Simulation summary

With r2SCAN, we obtain for scandium indium oxide (Sc3InO) [Imma] an unscreened plasma energy of the conduction electrons of 2.04 eV, a smallest eigenvalue of the unscreened plasma frequency tensor of 1.63 eV, a lowest plasmon frequency of 9.09 eV, a solar energy absorption of an opaque layer of 49 %, a fraction of daylight transmitted by a 10-nm-thick film of 31 % and a hyperbolic window width of 0.00 eV. With r2SCAN, we obtain for the Ta-V-Ni compound TaVNi [Imma] an unscreened plasma energy of the conduction electrons of 3.33 eV, a smallest eigenvalue of the unscreened plasma frequency tensor of 2.87 eV, a lowest plasmon frequency of 20.26 eV, a quasi-static Q_LSPR (−ε_1/ε_2) at 633 nm of 0.02, a solar energy absorption of an opaque layer of 37 % and a fraction of daylight transmitted by a 10-nm-thick film of 17 %. Calculations on the Ba-Sr-Rh-Sn compound BaSrRh4Sn2 [P-6m2] with r2SCAN yield an unscreened plasma energy of the conduction electrons of 3.95 eV, a smallest eigenvalue of the unscreened plasma frequency tensor of 1.54 eV, a lowest plasmon frequency of 10.52 eV, a quasi-static Q_LSPR (−ε_1/ε_2) at 633 nm of 0.07, a solar energy absorption of an opaque layer of 45 % and a fraction of daylight transmitted by a 10-nm-thick film of 36 %. With r2SCAN, we obtain for the Ba-La-Mg compound BaLaMg2 [P4/mmm] an unscreened plasma energy of the conduction electrons of 3.13 eV, a smallest eigenvalue of the unscreened plasma frequency tensor of 2.70 eV, a lowest plasmon frequency of 9.28 eV, a quasi-static Q_LSPR (−ε_1/ε_2) at 633 nm of 0.25, a solar energy absorption of an opaque layer of 42 % and a fraction of daylight transmitted by a 10-nm-thick film of 34 %. Calculations on barium silver bismuth oxide (Ba3AgBi2O9) [P-3m1] with r2SCAN yield an unscreened plasma energy of the conduction electrons of 2.52 eV, a smallest eigenvalue of the unscreened plasma frequency tensor of 1.99 eV, a solar energy absorption of an opaque layer of 64 %, a fraction of daylight transmitted by a 10-nm-thick film of 61 %, a hyperbolic window width of 0.26 eV and a ⟨ε_2^inter⟩ (800–2500 nm) of 10. Calculations on the Nb-V-Co compound NbVCo2 [P4/mmm] with r2SCAN yield an unscreened plasma energy of the conduction electrons of 3.95 eV, a lowest plasmon frequency of 16.72 eV, a solar energy absorption of an opaque layer of 44 %, a fraction of daylight transmitted by a 10-nm-thick film of 16 %, a hyperbolic window width of 0.00 eV and a ⟨ε_2^inter⟩ (800–2500 nm) of 30. With r2SCAN, we obtain for the La-Pt-Zn-Ga compound La2Pt3ZnGa4 [P-4m2] an unscreened plasma energy of the conduction electrons of 4.40 eV, a smallest eigenvalue of the unscreened plasma frequency tensor of 2.75 eV, a lowest plasmon frequency of 13.59 eV, a quasi-static Q_LSPR (−ε_1/ε_2) at 633 nm of 0.33, a solar energy absorption of an opaque layer of 38 % and a fraction of daylight transmitted by a 10-nm-thick film of 30 %. With r²SCAN+rVV10, we obtain for Au2AgGeTe4 [I-42m] an unscreened plasma energy of the conduction electrons of 3.05 eV, a smallest eigenvalue of the unscreened plasma frequency tensor of 2.94 eV, a lowest plasmon frequency of 12.64 eV, a solar energy absorption of an opaque layer of 64 %, a fraction of daylight transmitted by a 10-nm-thick film of 54 % and a hyperbolic window width of 0.00 eV. With r2SCAN, we obtain for titanium vanadium carbide (TiV2C) [Cmcm] an unscreened plasma energy of the conduction electrons of 3.29 eV, a smallest eigenvalue of the unscreened plasma frequency tensor of 2.69 eV, a lowest plasmon frequency of 14.50 eV, a solar energy absorption of an opaque layer of 45 %, a fraction of daylight transmitted by a 10-nm-thick film of 20 % and a hyperbolic window width of 0.00 eV. With r2SCAN, we obtain for YMgCu2Si2 [P-3m1] an unscreened plasma energy of the conduction electrons of 4.94 eV, a smallest eigenvalue of the unscreened plasma frequency tensor of 4.74 eV, a lowest plasmon frequency of 15.07 eV, a solar energy absorption of an opaque layer of 48 %, a fraction of daylight transmitted by a 10-nm-thick film of 31 % and a hyperbolic window width of 0.00 eV. With r2SCAN, we obtain for the Zr-Mn-Al compound ZrMn4Al [F-43m] an unscreened plasma energy of the conduction electrons of 2.07 eV, a lowest plasmon frequency of 16.95 eV, a quasi-static Q_LSPR (−ε_1/ε_2) at 633 nm of 0.23, a solar energy absorption of an opaque layer of 38 %, a fraction of daylight transmitted by a 10-nm-thick film of 19 % and a ⟨ε_2^inter⟩ (800–2500 nm) of 50. Calculations on Pt4La2AsP3 [P-4m2] with r2SCAN yield an unscreened plasma energy of the conduction electrons of 3.99 eV, a smallest eigenvalue of the unscreened plasma frequency tensor of 2.83 eV, a lowest plasmon frequency of 15.36 eV, a solar energy absorption of an opaque layer of 48 %, a fraction of daylight transmitted by a 10-nm-thick film of 32 % and a hyperbolic window width of 0.00 eV.